Computed values

Calculations on MgAl2Se4 [I-4, tetragonal] with v2-sregTM yield an electron effective mass m* of 0.29 m0.
With PBEsol, we obtain for Cs2LaScCd2S6 [Amm2, orthorhombic] (2:2 superlattice) (remark: doubtful) an electron effective mass m* of 1.14 m0.
Calculations on beta-CuCNS [R3m, rhombohedral] with revTPSS yield an electron effective mass m* of 0.51 m0.
With PBEsol, we obtain for RbCuC2 [P4/mmm] an electron effective mass m* of 0.47 m0.
Calculations on Na4SiGeO6 [Cm, monoclinic] (1:1 superlattice) with r²SCAN+rVV10 yield an electron effective mass m* of 0.46 m0.
With GLLB-SC, we obtain for wurtzite MgSe [P63mc] an electron effective mass m* of 0.24 m0.
Calculations on cubic CaGeO3 perovskite with AM05 yield an electron effective mass m* of 0.20 m0.
Calculations on LaYTa2O8 [P2/c, monoclinic] (2:2 superlattice) with BLYP yield an electron effective mass m* of 1.94 m0.